formula & case & functional & remark & result \\
\hline
V_O with added N near the a-HfO2/a-InGa3Zn2O8 interface & at a depth of 1.0 Å in amorphous HfO2 from interface 1 & HISS & one site in one model; includes a wider rearrangement of the stack; a lower structure may be missing; the defect moves or rebonds away from this site; not checked against measurements & binding energy E_b referenced to an isolated N atom, positive for a bound state, with the defect charge unchanged at +2 1.25 eV; energy released on binding a free N atom, with the Fermi level at the valence-band maximum of amorphous InGa3Zn2O8 10.51 eV; energy required to remove the N atom to a free atom, with the Fermi level at midgap of amorphous InGa3Zn2O8 4.79 eV \\
V_O with added N near the a-ZrO2/a-Al2O3 interface & at a depth of 0.1 Å in amorphous Al2O3 from interface 1 & HSE06 hybrid DFT & one site in one model; the defect moves or rebonds away from this site; a lower structure may be missing; includes a wider rearrangement of the stack; its depth differs with its charge; not checked against measurements & binding energy E_b referenced to an isolated N atom, positive for a bound state, with the defect charge unchanged at +2 0.95 eV \\